Relaxed structures from a DFT study of the etch step (*O)2SiF2 + HCl(g) → (*O)SiClF2 + *OH (HCl breaking the Si-O back bond; once the site has reacted with 1 HF) on α-cristobalite SiO2(101) with 4.9 NH2 per nm²

They can include metastable forms, forms that only their symmetry keeps from distorting, and reference structures, such as a clean host or a free molecule. Many lattices were held, and may come from another functional. Learned potentials proposed many of the starting structures, and made any amorphous part.

A slab (1 Cl, 2 F, 24 H, 7 N, 56 O and 32 Si atoms), relaxed in r2SCAN+rVV10 with the first 40 atoms held:
122
Lattice="12.8567 0 0 -2.0524 12.6918 0 0 0 22.5" pbc="T T F"
H 7.08 2.814 6
H 3.353 5.987 6
H -0.375 9.16 6
H 8.755 12.333 6
H 1.73 0.184 6.474
H 10.859 3.357 6.474
H 7.132 6.53 6.474
H 3.405 9.703 6.474
O 5.86 1.102 7.332
O 2.133 4.275 7.332
O 11.262 7.448 7.332
O 7.535 10.621 7.332
Si 6.589 2.542 7.355
Si 2.862 5.715 7.355
Si -0.866 8.888 7.355
Si 8.264 12.061 7.355
Si 2.254 0.295 7.843
O 9.267 0.518 7.774
Si 11.383 3.467 7.843
O 5.539 3.691 7.774
Si 7.656 6.64 7.843
O 1.812 6.864 7.774
Si 3.929 9.813 7.843
O 10.941 10.037 7.774
O 0 2.816 7.898
O 9.129 5.989 7.898
O 5.402 9.162 7.898
O 1.675 12.335 7.898
Si 5.232 0.017 8.345
O 2.383 1.84 8.29
Si 1.505 3.19 8.345
O 11.512 5.013 8.29
Si 10.634 6.363 8.345
O 7.785 8.186 8.29
Si 6.907 9.536 8.345
O 4.058 11.358 8.29
O 7.806 2.577 8.414
O 4.078 5.75 8.414
O 0.351 8.923 8.414
O 9.481 12.096 8.414
Si 9.105 1.724 8.84
O 10.41 2.673 8.869
Si 5.374 4.891 8.855
O 6.68 5.845 8.866
Si 1.647 8.063 8.852
O 2.954 9.025 8.872
Si 10.782 11.239 8.852
O -0.769 12.192 8.867
O 5.248 0.636 9.849
O 1.528 3.841 9.809
O 10.68 6.983 9.831
O 6.96 10.152 9.832
O 8.887 1.143 10.33
O 5.154 4.313 10.346
O 1.442 7.485 10.344
O 10.6 10.673 10.353
O 0.171 2.167 11.316
Si 0.936 3.595 11.283
O 9.331 5.304 11.341
Si 10.098 6.727 11.312
O 5.687 8.37 11.298
Si 6.437 9.795 11.31
Si 4.766 0.486 11.389
H 4.493 10.981 11.41
O -0.102 4.78 11.628
O 2.23 11.635 11.555
O 9.072 7.923 11.664
Si 9.484 1.326 11.815
O 3.603 1.53 11.77
Si 2.042 7.626 11.841
Si -1.642 10.856 11.843
O 5.384 10.956 11.782
O 10.94 0.657 11.913
O 7.23 3.803 11.892
Si 5.739 4.417 11.854
O 3.523 6.987 11.901
O -0.123 10.305 11.89
O 6.055 0.721 12.344
O 9.568 2.842 12.323
O 2.158 3.658 12.324
O 2.174 9.173 12.288
H 6.115 12.279 12.338
O -1.616 12.398 12.313
Si 12.449 1.084 12.374
Si 8.718 4.23 12.391
O 5.859 5.952 12.355
O 11.294 6.777 12.399
Si 5.036 7.337 12.375
O 7.636 9.937 12.369
Si 1.374 10.581 12.457
O 8.451 0.442 12.783
Si -0.262 5.894 12.803
Si 8.943 9.069 12.81
O 10.279 9.99 12.85
Si 3.388 2.748 12.863
O 4.773 3.602 12.853
O 1.064 6.831 12.855
Si 6.78 0.807 13.797
N -0.283 1.764 13.925
N 8.874 4.887 13.949
N 5.213 8.031 13.923
H 12.364 2.754 14.039
N 1.303 11.176 14.032
H 8.717 5.884 14.071
H 4.879 8.979 14.058
F 7.538 2.129 14.272
N -0.515 5.164 14.314
N 8.681 8.374 14.338
N 2.937 2.316 14.425
H 2.058 11.71 14.437
H 1.961 2.055 14.524
H 11.387 5.109 14.648
H 7.714 8.318 14.638
F 5.437 1.085 14.685
H 12.241 1.24 14.722
H 8.47 4.366 14.716
H 4.949 7.464 14.718
H 0.734 10.739 14.74
Cl 5.175 11.763 14.851
H 3.546 1.738 14.982
H 0.157 5.261 15.058
H 9.295 8.602 15.104

A slab (1 Cl, 2 F, 24 H, 7 N, 56 O and 32 Si atoms), relaxed in r2SCAN+rVV10 with the first 40 atoms held:
122
Lattice="12.8567 0 0 -2.0524 12.6918 0 0 0 22.5" pbc="T T F"
H 7.08 2.814 6
H 3.353 5.987 6
H -0.375 9.16 6
H 8.755 12.333 6
H 1.73 0.184 6.474
H 10.859 3.357 6.474
H 7.132 6.53 6.474
H 3.405 9.703 6.474
O 5.86 1.102 7.332
O 2.133 4.275 7.332
O 11.262 7.448 7.332
O 7.535 10.621 7.332
Si 6.589 2.542 7.355
Si 2.862 5.715 7.355
Si -0.866 8.888 7.355
Si 8.264 12.061 7.355
Si 2.254 0.295 7.843
O 9.267 0.518 7.774
Si 11.383 3.467 7.843
O 5.539 3.691 7.774
Si 7.656 6.64 7.843
O 1.812 6.864 7.774
Si 3.929 9.813 7.843
O 10.941 10.037 7.774
O 0 2.816 7.898
O 9.129 5.989 7.898
O 5.402 9.162 7.898
O 1.675 12.335 7.898
Si 5.232 0.017 8.345
O 2.383 1.84 8.29
Si 1.505 3.19 8.345
O 11.512 5.013 8.29
Si 10.634 6.363 8.345
O 7.785 8.186 8.29
Si 6.907 9.536 8.345
O 4.058 11.358 8.29
O 7.806 2.577 8.414
O 4.078 5.75 8.414
O 0.351 8.923 8.414
O 9.481 12.096 8.414
Si 9.105 1.724 8.84
Si 10.779 11.239 8.85
O 10.41 2.674 8.869
Si 5.374 4.89 8.856
O 6.681 5.843 8.866
Si 1.647 8.064 8.854
O 2.955 9.024 8.873
O -0.77 12.191 8.867
O 5.268 0.642 9.847
O 1.532 3.832 9.814
O 10.679 6.98 9.833
O 6.956 10.149 9.833
O 8.891 1.132 10.325
O 5.151 4.316 10.349
O 10.573 10.677 10.348
O 1.443 7.5 10.353
O 0.193 2.125 11.309
Si 0.943 3.56 11.285
O 9.35 5.273 11.33
Si 10.107 6.702 11.313
O 5.724 8.335 11.296
Si 6.456 9.77 11.315
Si 4.77 0.449 11.377
H 4.515 10.956 11.417
O 2.185 11.61 11.472
O -0.105 4.732 11.642
O 9.07 7.881 11.686
Si 9.488 1.298 11.813
O 3.604 1.489 11.772
O -0.115 10.289 11.801
Si -1.635 10.83 11.824
O 5.392 10.909 11.817
O 10.949 0.633 11.904
O 7.235 3.795 11.88
Si 5.741 4.4 11.856
O 3.531 6.998 11.895
Si 2.041 7.614 11.854
O 9.574 2.816 12.319
O 2.165 3.618 12.328
O -1.605 12.366 12.329
O 6.037 0.649 12.367
Si 12.456 1.052 12.37
Si 8.727 4.205 12.383
O 5.843 5.926 12.386
O 11.309 6.75 12.391
Si 5.046 7.326 12.38
O 2.144 9.147 12.361
O 7.663 9.92 12.363
Si 1.365 10.569 12.422
H 6.124 12.248 12.35
O 8.458 0.418 12.776
O 4.782 3.56 12.846
Si -0.257 5.859 12.806
Si 8.961 9.045 12.816
O 10.308 9.95 12.837
Si 3.397 2.709 12.859
O 1.079 6.78 12.853
Si 6.763 0.794 13.818
N -0.278 1.742 13.922
N 8.884 4.868 13.939
N 5.216 8.04 13.919
H 12.36 2.732 14.022
H 4.898 8.995 14.039
N 1.393 11.178 13.994
H 8.727 5.865 14.061
F 7.539 2.129 14.23
H 1.273 12.167 14.167
N -0.517 5.138 14.32
N 2.948 2.247 14.41
N 8.705 8.377 14.356
H 1.965 2.064 14.575
H 11.382 5.087 14.647
F 5.442 1.132 14.705
H 12.207 1.226 14.708
H 8.477 4.348 14.706
H 4.941 7.489 14.722
H 7.738 8.312 14.653
H 1.116 10.624 14.789
Cl 5.202 11.799 14.906
H 3.58 1.817 15.061
H 0.145 5.257 15.07
H 9.307 8.649 15.119

A slab (1 Cl, 2 F, 24 H, 7 N, 56 O and 32 Si atoms), relaxed in r2SCAN+rVV10 with the first 40 atoms held:
122
Lattice="12.8567 0 0 -2.0524 12.6918 0 0 0 22.5" pbc="T T F"
H 7.08 2.814 6
H 3.353 5.987 6
H -0.375 9.16 6
H 8.755 12.333 6
H 1.73 0.184 6.474
H 10.859 3.357 6.474
H 7.132 6.53 6.474
H 3.405 9.703 6.474
O 5.86 1.102 7.332
O 2.133 4.275 7.332
O 11.262 7.448 7.332
O 7.535 10.621 7.332
Si 6.589 2.542 7.355
Si 2.862 5.715 7.355
Si -0.866 8.888 7.355
Si 8.264 12.061 7.355
Si 2.254 0.295 7.843
O 9.267 0.518 7.774
Si 11.383 3.467 7.843
O 5.539 3.691 7.774
Si 7.656 6.64 7.843
O 1.812 6.864 7.774
Si 3.929 9.813 7.843
O 10.941 10.037 7.774
O 0 2.816 7.898
O 9.129 5.989 7.898
O 5.402 9.162 7.898
O 1.675 12.335 7.898
Si 5.232 0.017 8.345
O 2.383 1.84 8.29
Si 1.505 3.19 8.345
O 11.512 5.013 8.29
Si 10.634 6.363 8.345
O 7.785 8.186 8.29
Si 6.907 9.536 8.345
O 4.058 11.358 8.29
O 7.806 2.577 8.414
O 4.078 5.75 8.414
O 0.351 8.923 8.414
O 9.481 12.096 8.414
Si 9.104 1.722 8.846
Si 5.376 4.889 8.845
Si 1.651 8.067 8.846
O 10.41 2.674 8.866
O 6.68 5.844 8.869
O 2.953 9.022 8.869
Si 10.78 11.24 8.853
O -0.774 12.196 8.864
O 1.508 3.88 9.794
O 10.656 7.001 9.825
O 6.943 10.122 9.84
O 5.278 0.614 9.866
O 8.885 1.164 10.338
O 5.164 4.257 10.315
O 1.441 7.508 10.349
O 10.615 10.683 10.365
O 1.602 11.718 11.144
Si 4.464 0.44 11.245
O 0.182 2.247 11.347
Si 0.9 3.694 11.266
O 9.222 5.401 11.337
Si 10.018 6.811 11.293
Si 6.27 9.928 11.3
O 3.467 1.705 11.434
O 5.526 8.485 11.367
O -0.138 4.883 11.592
O 9.019 8.039 11.602
O 5.176 11.078 11.567
Si 9.48 1.358 11.827
Si 5.73 4.412 11.819
O 10.962 0.717 11.874
Si 1.996 7.689 11.855
Si 11.089 10.888 11.897
O 7.21 3.788 11.963
O 3.452 7.034 12.019
H 5.54 11.899 11.953
O 5.826 5.97 12.218
O 2.111 9.273 12.248
O -0.31 10.216 12.16
O 9.599 2.915 12.266
O 2.127 3.796 12.311
Si 1.243 10.624 12.268
O -1.604 12.448 12.305
Si 12.445 1.138 12.364
Si 8.711 4.27 12.377
O 11.203 6.841 12.394
Si 5.006 7.351 12.39
O 7.459 9.981 12.397
O 5.359 0.383 12.606
Si 3.341 2.782 12.665
O 8.544 0.494 12.825
O 4.73 3.608 12.814
Si -0.336 5.981 12.78
Si 8.776 9.132 12.787
O 0.964 6.955 12.865
O 10.055 10.134 12.881
H 7.894 0.891 13.428
N 1.606 11.472 13.797
N -0.27 1.787 13.937
N 8.895 4.911 13.945
H 0.935 12.243 13.92
N 5.292 7.8 14.012
N 2.945 1.968 14.101
H 12.381 2.779 14.051
H 8.717 5.905 14.08
Si 3.35 12.577 14.165
H 1.947 1.933 14.305
N -0.57 5.203 14.277
N 8.56 8.337 14.281
H 4.852 8.646 14.349
F 6.607 0.956 14.54
H 7.584 8.227 14.545
H 11.318 5.115 14.568
H 1.498 10.873 14.614
H 12.189 1.264 14.706
H 8.54 4.381 14.73
H 5.168 7.058 14.689
Cl 4.407 10.882 14.665
H 3.488 2.091 14.941
H 0.034 5.429 15.052
H 9.116 8.638 15.068
F 4.581 0.299 15.49

A slab (1 Cl, 2 F, 24 H, 7 N, 56 O and 32 Si atoms), relaxed in r2SCAN+rVV10 with the first 40 atoms held:
122
Lattice="12.8567 0 0 -2.0524 12.6918 0 0 0 22.5" pbc="T T F"
H 7.08 2.814 6
H 3.353 5.987 6
H -0.375 9.16 6
H 8.755 12.333 6
H 1.73 0.184 6.474
H 10.859 3.357 6.474
H 7.132 6.53 6.474
H 3.405 9.703 6.474
O 5.86 1.102 7.332
O 2.133 4.275 7.332
O 11.262 7.448 7.332
O 7.535 10.621 7.332
Si 6.589 2.542 7.355
Si 2.862 5.715 7.355
Si -0.866 8.888 7.355
Si 8.264 12.061 7.355
Si 2.254 0.295 7.843
O 9.267 0.518 7.774
Si 11.383 3.467 7.843
O 5.539 3.691 7.774
Si 7.656 6.64 7.843
O 1.812 6.864 7.774
Si 3.929 9.813 7.843
O 10.941 10.037 7.774
O 0 2.816 7.898
O 9.129 5.989 7.898
O 5.402 9.162 7.898
O 1.675 12.335 7.898
Si 5.232 0.017 8.345
O 2.383 1.84 8.29
Si 1.505 3.19 8.345
O 11.512 5.013 8.29
Si 10.634 6.363 8.345
O 7.785 8.186 8.29
Si 6.907 9.536 8.345
O 4.058 11.358 8.29
O 7.806 2.577 8.414
O 4.078 5.75 8.414
O 0.351 8.923 8.414
O 9.481 12.096 8.414
Si 9.103 1.721 8.848
O 10.408 2.67 8.87
Si 5.377 4.894 8.851
O 6.68 5.848 8.865
Si 1.648 8.067 8.854
O 2.955 9.021 8.864
Si 10.778 11.237 8.854
O -0.771 12.19 8.865
O 5.306 0.618 9.846
O 1.522 3.829 9.823
O 10.657 7.018 9.816
O 6.983 10.151 9.828
O 8.874 1.133 10.344
O 5.175 4.322 10.346
O 1.443 7.514 10.356
O 10.559 10.681 10.351
H 5.313 11.856 10.783
Si 4.617 0.489 11.303
O 0.073 2.23 11.327
Si 0.879 3.633 11.288
O 9.17 5.465 11.319
Si 10.017 6.843 11.282
Si 6.331 9.973 11.291
O 5.555 8.562 11.407
O 1.825 11.755 11.388
O 3.574 1.703 11.523
O 5.267 11.188 11.479
O -0.123 4.862 11.592
O 9.02 8.079 11.586
Si 9.446 1.417 11.839
Si 5.709 4.503 11.864
Si 1.983 7.708 11.871
Si -1.733 10.887 11.857
O 10.879 0.709 12.02
O 7.181 3.852 12.017
O 3.459 7.066 12.003
O -0.259 10.249 11.965
O 9.603 2.991 12.152
O 5.823 6.059 12.292
O 2.091 9.261 12.307
O -1.644 12.45 12.262
O 5.774 0.654 12.421
Si 12.413 1.128 12.399
O 2.064 3.646 12.39
Si 8.702 4.325 12.365
O 11.206 6.831 12.374
Si 4.983 7.437 12.423
O 7.505 10.061 12.407
Si 1.253 10.646 12.428
Si 3.379 2.768 12.749
O 4.687 3.726 12.847
Si -0.335 5.964 12.773
Si 8.82 9.159 12.785
O 8.417 0.747 12.892
O 0.97 6.925 12.865
O 10.122 10.118 12.875
Si 6.951 0.481 13.475
N 8.949 4.925 13.94
N -0.218 1.777 13.956
N 5.207 8.031 14.009
N 1.416 11.288 13.98
H -0.369 2.777 14.079
H 8.791 5.918 14.099
H 7.78 11.678 14.086
H 1.265 12.28 14.136
N 3.164 1.957 14.227
H 4.896 8.978 14.196
F 4.882 11.779 14.21
N -0.58 5.191 14.271
N 8.573 8.358 14.27
H 2.204 1.86 14.542
H 11.302 5.069 14.531
H 7.59 8.231 14.502
F 6.699 1.545 14.624
H 12.232 1.267 14.73
H 8.591 4.385 14.717
H 4.933 7.432 14.776
H 1.219 10.743 14.805
H 3.801 2.144 14.988
H -0.019 5.473 15.061
H 9.069 8.725 15.07
Cl 8.22 11.909 15.275

A slab (1 Cl, 2 F, 24 H, 7 N, 56 O and 32 Si atoms), relaxed in r2SCAN+rVV10 with the first 40 atoms held:
122
Lattice="12.8567 0 0 -2.0524 12.6918 0 0 0 22.5" pbc="T T F"
H 7.08 2.814 6
H 3.353 5.987 6
H -0.375 9.16 6
H 8.755 12.333 6
H 1.73 0.184 6.474
H 10.859 3.357 6.474
H 7.132 6.53 6.474
H 3.405 9.703 6.474
O 5.86 1.102 7.332
O 2.133 4.275 7.332
O 11.262 7.448 7.332
O 7.535 10.621 7.332
Si 6.589 2.542 7.355
Si 2.862 5.715 7.355
Si -0.866 8.888 7.355
Si 8.264 12.061 7.355
Si 2.254 0.295 7.843
O 9.267 0.518 7.774
Si 11.383 3.467 7.843
O 5.539 3.691 7.774
Si 7.656 6.64 7.843
O 1.812 6.864 7.774
Si 3.929 9.813 7.843
O 10.941 10.037 7.774
O 0 2.816 7.898
O 9.129 5.989 7.898
O 5.402 9.162 7.898
O 1.675 12.335 7.898
Si 5.232 0.017 8.345
O 2.383 1.84 8.29
Si 1.505 3.19 8.345
O 11.512 5.013 8.29
Si 10.634 6.363 8.345
O 7.785 8.186 8.29
Si 6.907 9.536 8.345
O 4.058 11.358 8.29
O 7.806 2.577 8.414
O 4.078 5.75 8.414
O 0.351 8.923 8.414
O 9.481 12.096 8.414
Si 9.104 1.72 8.848
O 10.408 2.673 8.866
Si 5.377 4.892 8.852
O 6.682 5.845 8.866
Si 1.648 8.066 8.853
O 2.957 9.024 8.875
Si 10.779 11.239 8.851
O -0.77 12.19 8.866
O 5.28 0.651 9.831
O 1.536 3.82 9.827
O 10.67 6.998 9.824
O 6.919 10.158 9.833
O 8.9 1.141 10.342
O 5.171 4.31 10.345
O 10.568 10.673 10.347
O 1.447 7.506 10.355
Si 4.655 0.413 11.295
O 0.128 2.161 11.311
Si 0.919 3.573 11.294
O 9.26 5.361 11.324
Si 10.063 6.768 11.297
O 5.735 8.305 11.282
Si 6.355 9.806 11.303
O 2.016 11.599 11.336
H 4.302 10.667 11.376
O 3.512 1.509 11.604
O -0.095 4.779 11.637
O 9.043 7.973 11.633
Si 9.486 1.338 11.832
Si -1.69 10.846 11.842
O 5.174 10.833 11.757
O 7.223 3.771 11.946
Si 5.732 4.387 11.861
O 3.513 7.005 11.929
Si 2.031 7.641 11.86
O -0.19 10.251 11.887
O 10.93 0.646 11.99
O 9.615 2.892 12.249
O 2.156 9.187 12.334
O -1.598 12.396 12.292
O 5.83 0.614 12.387
Si 12.454 1.074 12.393
O 2.118 3.573 12.381
Si 8.726 4.247 12.37
O 5.814 5.906 12.406
O 11.269 6.78 12.372
Si 5.044 7.325 12.377
O 7.553 9.976 12.374
Si 1.311 10.574 12.406
Si 3.388 2.646 12.775
O 4.744 3.534 12.813
Si -0.286 5.906 12.794
Si 8.868 9.1 12.793
O 10.191 10.035 12.85
O 8.489 0.564 12.861
O 1.04 6.843 12.86
Si 7 0.526 13.453
N -0.193 1.743 13.943
N 8.908 4.883 13.937
N 5.233 8.055 13.91
H 4.989 9.035 13.995
N 1.363 11.188 13.977
H -0.363 2.739 14.065
H 8.748 5.878 14.079
H 7.744 12.023 14.119
H 1.201 12.176 14.149
N 3.166 1.908 14.29
N -0.542 5.17 14.307
N 8.626 8.347 14.303
F 6.849 1.756 14.442
F 4.799 11.946 14.377
H 2.199 1.799 14.582
H 11.34 5.061 14.571
H 7.646 8.239 14.552
H 2.031 10.812 14.633
H 12.271 1.226 14.721
H 8.539 4.353 14.715
H 4.896 7.551 14.72
H 3.761 2.186 15.057
H 0.017 5.466 15.093
H 9.141 8.725 15.086
Cl 8.31 11.925 15.274

A slab (1 Cl, 2 F, 24 H, 7 N, 56 O and 32 Si atoms), relaxed in r2SCAN+rVV10 with the first 40 atoms held:
122
Lattice="12.8567 0 0 -2.0524 12.6918 0 0 0 22.5" pbc="T T F"
H 7.08 2.814 6
H 3.353 5.987 6
H -0.375 9.16 6
H 8.755 12.333 6
H 1.73 0.184 6.474
H 10.859 3.357 6.474
H 7.132 6.53 6.474
H 3.405 9.703 6.474
O 5.86 1.102 7.332
O 2.133 4.275 7.332
O 11.262 7.448 7.332
O 7.535 10.621 7.332
Si 6.589 2.542 7.355
Si 2.862 5.715 7.355
Si -0.866 8.888 7.355
Si 8.264 12.061 7.355
Si 2.254 0.295 7.843
O 9.267 0.518 7.774
Si 11.383 3.467 7.843
O 5.539 3.691 7.774
Si 7.656 6.64 7.843
O 1.812 6.864 7.774
Si 3.929 9.813 7.843
O 10.941 10.037 7.774
O 0 2.816 7.898
O 9.129 5.989 7.898
O 5.402 9.162 7.898
O 1.675 12.335 7.898
Si 5.232 0.017 8.345
O 2.383 1.84 8.29
Si 1.505 3.19 8.345
O 11.512 5.013 8.29
Si 10.634 6.363 8.345
O 7.785 8.186 8.29
Si 6.907 9.536 8.345
O 4.058 11.358 8.29
O 7.806 2.577 8.414
O 4.078 5.75 8.414
O 0.351 8.923 8.414
O 9.481 12.096 8.414
Si 9.104 1.721 8.847
O 10.409 2.673 8.866
Si 5.377 4.892 8.852
O 6.682 5.845 8.866
Si 1.647 8.065 8.853
O 2.955 9.024 8.875
Si 10.778 11.238 8.85
O -0.77 12.19 8.867
O 5.282 0.642 9.834
O 1.539 3.824 9.825
O 10.668 6.999 9.823
O 6.922 10.162 9.831
O 8.9 1.145 10.343
O 5.174 4.313 10.347
O 10.567 10.668 10.344
O 1.442 7.5 10.352
Si 4.667 0.441 11.307
O 0.139 2.167 11.311
Si 0.921 3.584 11.293
O 9.245 5.379 11.324
Si 10.056 6.781 11.296
O 5.701 8.34 11.287
Si 6.344 9.832 11.3
H 4.285 10.665 11.421
O 2.007 11.638 11.393
O 3.534 1.554 11.591
O -0.099 4.788 11.629
O 9.044 7.994 11.626
O 5.173 10.88 11.731
Si 9.492 1.352 11.829
Si -1.693 10.842 11.84
Si 5.734 4.41 11.864
O 3.501 7.01 11.934
Si 2.019 7.647 11.857
O -0.201 10.224 11.895
O 10.936 0.659 11.986
O 7.221 3.785 11.958
O 9.62 2.909 12.237
O 2.135 9.195 12.322
O -1.594 12.396 12.277
O 5.841 0.646 12.397
Si 12.463 1.077 12.387
O 2.115 3.594 12.384
Si 8.726 4.259 12.371
O 5.821 5.936 12.388
O 11.26 6.785 12.374
Si 5.029 7.345 12.379
O 7.544 9.993 12.369
Si 1.297 10.586 12.418
Si 3.395 2.676 12.774
O 4.74 3.576 12.827
Si -0.295 5.909 12.791
Si 8.856 9.115 12.79
O 8.502 0.585 12.87
O 1.027 6.853 12.862
O 10.182 10.049 12.856
Si 7.012 0.526 13.463
N -0.182 1.735 13.942
N 8.917 4.889 13.94
N 5.214 8.061 13.918
H 4.924 9.027 14.022
N 1.405 11.241 13.967
H -0.351 2.732 14.064
H 8.748 5.882 14.087
H 1.298 12.242 14.11
H 7.707 12.128 14.154
N 3.174 1.914 14.279
N -0.549 5.167 14.301
N 8.602 8.358 14.297
F 4.836 11.933 14.364
F 6.856 1.741 14.471
H 7.619 8.258 14.537
H 2.206 1.798 14.566
H 11.334 5.054 14.567
H 12.272 1.22 14.716
H 8.556 4.35 14.716
H 4.906 7.53 14.722
H 1.12 10.72 14.781
H 3.765 2.185 15.05
H 0.017 5.447 15.088
H 9.113 8.726 15.087
Cl 8.285 11.985 15.3

A slab (1 Cl, 2 F, 24 H, 7 N, 56 O and 32 Si atoms), relaxed in r2SCAN+rVV10 with the first 40 atoms held:
122
Lattice="12.8567 0 0 -2.0524 12.6918 0 0 0 22.5" pbc="T T F"
H 7.08 2.814 6
H 3.353 5.987 6
H -0.375 9.16 6
H 8.755 12.333 6
H 1.73 0.184 6.474
H 10.859 3.357 6.474
H 7.132 6.53 6.474
H 3.405 9.703 6.474
O 5.86 1.102 7.332
O 2.133 4.275 7.332
O 11.262 7.448 7.332
O 7.535 10.621 7.332
Si 6.589 2.542 7.355
Si 2.862 5.715 7.355
Si -0.866 8.888 7.355
Si 8.264 12.061 7.355
Si 2.254 0.295 7.843
O 9.267 0.518 7.774
Si 11.383 3.467 7.843
O 5.539 3.691 7.774
Si 7.656 6.64 7.843
O 1.812 6.864 7.774
Si 3.929 9.813 7.843
O 10.941 10.037 7.774
O 0 2.816 7.898
O 9.129 5.989 7.898
O 5.402 9.162 7.898
O 1.675 12.335 7.898
Si 5.232 0.017 8.345
O 2.383 1.84 8.29
Si 1.505 3.19 8.345
O 11.512 5.013 8.29
Si 10.634 6.363 8.345
O 7.785 8.186 8.29
Si 6.907 9.536 8.345
O 4.058 11.358 8.29
O 7.806 2.577 8.414
O 4.078 5.75 8.414
O 0.351 8.923 8.414
O 9.481 12.096 8.414
Si 9.103 1.721 8.847
Si 5.377 4.892 8.85
Si 1.648 8.063 8.849
O 10.409 2.672 8.867
O 6.681 5.847 8.865
O 2.954 9.025 8.875
Si 10.781 11.239 8.852
O -0.769 12.191 8.867
O 5.249 0.647 9.837
O 1.541 3.828 9.821
O 10.668 7.002 9.823
O 6.921 10.166 9.829
O 8.894 1.145 10.343
O 5.18 4.305 10.339
O 1.445 7.469 10.335
O 10.601 10.665 10.351
Si 4.656 0.467 11.326
O 0.126 2.199 11.319
Si 0.919 3.611 11.29
O 9.25 5.387 11.333
Si 10.059 6.789 11.299
O 5.695 8.349 11.284
Si 6.336 9.84 11.297
H 4.284 10.695 11.381
O 2.068 11.636 11.445
O 3.519 1.561 11.647
O -0.093 4.828 11.605
O 9.047 8.007 11.621
O 5.165 10.889 11.727
Si 9.492 1.353 11.826
Si 2.038 7.635 11.831
Si 5.744 4.407 11.852
O 3.513 6.984 11.924
Si -1.696 10.869 11.858
O 10.936 0.659 11.972
O 7.23 3.777 11.95
O -0.201 10.26 11.99
O 9.624 2.909 12.234
O 2.182 9.2 12.22
O -1.602 12.423 12.276
O 5.853 0.706 12.389
Si 12.453 1.103 12.388
O 2.108 3.634 12.38
Si 8.731 4.26 12.372
O 5.851 5.939 12.359
O 11.259 6.804 12.381
Si 5.039 7.333 12.366
O 7.535 10 12.369
Si 1.324 10.568 12.428
Si 3.378 2.722 12.809
O 4.747 3.59 12.815
Si -0.286 5.934 12.784
Si 8.851 9.123 12.787
O 8.508 0.58 12.872
O 1.032 6.885 12.854
O 10.165 10.074 12.861
Si 7.018 0.563 13.454
N -0.219 1.755 13.944
N 8.916 4.884 13.943
N 5.223 8.034 13.913
H 4.949 9.003 14.024
N 1.364 11.166 14.012
H -0.348 2.756 14.07
H 8.754 5.877 14.089
H 7.778 11.996 14.11
N -0.532 5.181 14.287
N 8.602 8.361 14.291
F 4.749 11.961 14.341
N 3.102 2.172 14.379
H 2.198 1.746 14.55
F 6.887 1.759 14.484
H 7.62 8.225 14.516
H 2.251 11.335 14.464
H 11.36 5.084 14.584
H 12.237 1.247 14.722
H 8.544 4.349 14.717
H 4.904 7.5 14.711
H 0.666 10.873 14.679
H 3.838 1.707 14.889
H 0.089 5.371 15.058
H 9.085 8.751 15.088
Cl 8.293 11.924 15.29

A slab (1 Cl, 2 F, 24 H, 7 N, 56 O and 32 Si atoms), relaxed in r2SCAN+rVV10 with the first 40 atoms held:
122
Lattice="12.8567 0 0 -2.0524 12.6918 0 0 0 22.5" pbc="T T F"
H 7.08 2.814 6
H 3.353 5.987 6
H -0.375 9.16 6
H 8.755 12.333 6
H 1.73 0.184 6.474
H 10.859 3.357 6.474
H 7.132 6.53 6.474
H 3.405 9.703 6.474
O 5.86 1.102 7.332
O 2.133 4.275 7.332
O 11.262 7.448 7.332
O 7.535 10.621 7.332
Si 6.589 2.542 7.355
Si 2.862 5.715 7.355
Si -0.866 8.888 7.355
Si 8.264 12.061 7.355
Si 2.254 0.295 7.843
O 9.267 0.518 7.774
Si 11.383 3.467 7.843
O 5.539 3.691 7.774
Si 7.656 6.64 7.843
O 1.812 6.864 7.774
Si 3.929 9.813 7.843
O 10.941 10.037 7.774
O 0 2.816 7.898
O 9.129 5.989 7.898
O 5.402 9.162 7.898
O 1.675 12.335 7.898
Si 5.232 0.017 8.345
O 2.383 1.84 8.29
Si 1.505 3.19 8.345
O 11.512 5.013 8.29
Si 10.634 6.363 8.345
O 7.785 8.186 8.29
Si 6.907 9.536 8.345
O 4.058 11.358 8.29
O 7.806 2.577 8.414
O 4.078 5.75 8.414
O 0.351 8.923 8.414
O 9.481 12.096 8.414
Si 9.103 1.722 8.842
Si 1.649 8.065 8.847
O 10.41 2.672 8.87
Si 5.376 4.893 8.853
O 6.684 5.842 8.866
O 2.955 9.016 8.867
Si 10.779 11.238 8.854
O -0.775 12.194 8.865
O 5.281 0.627 9.844
O 1.55 3.846 9.815
O 10.673 7.007 9.821
O 6.928 10.167 9.83
O 8.892 1.148 10.342
O 1.427 7.483 10.338
O 5.174 4.317 10.35
O 10.58 10.672 10.355
Si 4.534 0.364 11.248
O 1.666 11.653 11.175
O 0.226 2.171 11.324
Si 0.964 3.611 11.294
O 9.289 5.363 11.321
Si 10.073 6.781 11.297
O 5.718 8.304 11.259
Si 6.302 9.818 11.278
O 3.506 1.587 11.526
O -0.086 4.786 11.638
O 9.054 7.984 11.642
O 5.039 10.737 11.667
Si 9.536 1.348 11.801
Si 2.018 7.65 11.833
H 5.071 11.696 11.78
O 10.998 0.689 11.888
O 7.242 3.809 11.942
Si 5.744 4.404 11.863
O 3.495 7.008 11.916
Si -1.735 10.831 11.873
O -0.288 10.135 12.04
O 9.618 2.887 12.278
O 2.117 9.207 12.263
Si 1.251 10.571 12.314
O -1.571 12.386 12.303
O 5.643 0.298 12.448
Si 12.504 1.081 12.367
O 2.167 3.654 12.374
Si 8.744 4.26 12.371
O 5.797 5.923 12.412
O 11.276 6.792 12.376
Si 5.022 7.342 12.358
O 7.49 9.957 12.373
Si 3.412 2.673 12.737
O 8.57 0.51 12.821
O 4.785 3.528 12.829
Si -0.278 5.918 12.792
Si 8.805 9.105 12.795
O 1.04 6.862 12.861
O 10.09 10.093 12.879
H 3.26 12.402 13.158
N 1.605 11.317 13.814
N -0.207 1.736 13.934
N 8.941 4.909 13.933
N 5.19 8.084 13.892
H 4.919 9.06 13.945
H 1.188 12.221 14.029
H -0.39 2.73 14.057
H 8.754 5.903 14.062
N 3.132 1.889 14.226
Si 8.201 0.323 14.35
N -0.537 5.177 14.305
N 8.555 8.351 14.304
H 2.155 1.84 14.503
H 11.343 5.083 14.569
H 7.578 8.259 14.567
H 1.651 10.74 14.642
F 5.269 11.728 14.565
H 12.258 1.213 14.707
H 8.579 4.384 14.718
H 4.815 7.588 14.69
H 3.726 2.122 15.008
Cl 7.198 1.898 15.124
H 0.03 5.46 15.09
H 9.117 8.644 15.089
F 9.505 0.127 15.22
